DFT results

r2SCAN gives Y₃Hg₄Al₂ (C2/m) a density of 9.023 g/cc, an average nearest-neighbor distance of 2.811 Å, a cell length a of 10.98 Å, a lattice constant b of 4.679 Å, a c-axis length of 8.884 Å and a conventional unit cell angle β of 115.1 deg.
HSE06 gives Ba₂ZnBi₂ (Cmc2₁) a density of 6.533 g/cc, an average nearest-neighbor distance of 3.145 Å, a cell length a of 4.907 Å, a lattice constant b of 18.34 Å, a c-axis length of 8.563 Å and a mean distance between the zinc site and the 4 closest atoms of 2.966 Å.
r2SCAN gives In₂AlSb₃ (I4/mmm) a density of 6.454 g/cc, an average nearest-neighbor distance of 2.921 Å, a cell length a of 4.224 Å, a c-axis length of 17.93 Å and a mean distance between the antimony site and the 6 closest atoms of 2.990 Å.
HSE06 predicts that Pb₃Cd₂Te₅ (R-3m) has a density of 7.754 g/cc, an average nearest-neighbor distance of 3.132 Å, a cell length a of 4.487 Å, a c-axis length of 54.70 Å and a mean distance between the tellurium site and the 6 closest atoms of 3.170 Å.
r2SCAN predicts that Ba6Zn5O15 (R32) has a density of 6.001 g/cc, an average nearest-neighbor distance of 2.141 Å, a cell length a of 9.982 Å, a c-axis length of 13.38 Å and a mean distance between the zinc site and the 6 closest atoms of 2.051 Å.
r2SCAN predicts that WSi2 (Pnma) has a density of 9.403 g/cc, an average nearest-neighbor distance of 2.495 Å, a cell length a of 6.072 Å, a lattice constant b of 3.342 Å, a c-axis length of 8.355 Å and a mean distance between the tungsten site and the 9 closest atoms of 2.592 Å. As measured, WSi2 (I4/mmm) has a density of 9.86 g/cm³.
r2SCAN gives HfWMn₄ (F-43m) a density of 12.50 g/cc, an average nearest-neighbor distance of 2.518 Å, a cell length a of 6.763 Å and a mean distance between the hafnium site and the 16 closest atoms of 2.834 Å.
r2SCAN predicts that Sn₃Hg₃Se₂Te₄ (C2/m) (C2/m atomic arrangement with 33% mixed pairs) has a density of 7.926 g/cc, an average nearest-neighbor distance of 3.010 Å, a cell length a of 22.22 Å, a lattice constant b of 4.320 Å, a c-axis length of 7.502 Å and a conventional unit cell angle β of 108.8 deg.
r²SCAN+rVV10 gives PbO (P6₃mc) a density of 8.784 g/cc, an average nearest-neighbor distance of 2.344 Å, a cell length a of 4.201 Å, a c-axis length of 5.523 Å and a shortest Pb nearest-neighbor distance of 2.344 Å. Experiment gives PbO (litharge (tetragonal), P4/nmm) a density of 9.3 g/cm³.
r2SCAN gives Co₆Zn₃Al₂Ga (Cmmm) a density of 8.216 g/cc, an average nearest-neighbor distance of 2.439 Å, a cell length a of 4.000 Å, a lattice constant b of 12.00 Å, a c-axis length of 5.671 Å and a mean distance between the cobalt site and the 8 closest atoms of 2.452 Å.
r2SCAN gives HfMo2TiO8 (P2/m) a density of 6.593 g/cc, an average nearest-neighbor distance of 2.003 Å, a cell length a of 4.677 Å, a lattice constant b of 3.146 Å, a c-axis length of 9.350 Å and a conventional unit cell angle β of 90.20 deg.
HSE06 gives Sr₂MgTe₃ (P-3m1) (P-3m1 atomic arrangement with 17% mixed pairs) a density of 4.819 g/cc, an average nearest-neighbor distance of 3.197 Å, a cell length a of 4.543 Å and a c-axis length of 22.46 Å.
r2SCAN predicts that TaV₄W₅ (P4/mmm) has a density of 14.53 g/cc, an average nearest-neighbor distance of 2.671 Å, a cell length a of 3.101 Å, a c-axis length of 15.49 Å and a mean distance between the vanadium site and the 8 closest atoms of 2.666 Å.
r²SCAN+rVV10 predicts that Mn₂GeBr₆ (P-31c) has a density of 4.449 g/cc, an average nearest-neighbor distance of 2.702 Å, a cell length a of 6.756 Å and a c-axis length of 12.50 Å.
HSE06 predicts that BaAgNaSe₂ (Cmme) has a density of 5.210 g/cc, an average nearest-neighbor distance of 2.815 Å, a cell length a of 5.793 Å, a lattice constant b of 15.04 Å, a c-axis length of 6.234 Å and a mean distance between the sodium site and the 2 closest atoms of 2.632 Å.
r²SCAN+rVV10 predicts that C₅Br₈F₄N₂O (C2/c) has a density of 3.480 g/cc, an average nearest-neighbor distance of 1.644 Å, a cell length a of 12.94 Å, a lattice constant b of 14.14 Å, a c-axis length of 8.578 Å and a conventional unit cell angle β of 94.77 deg.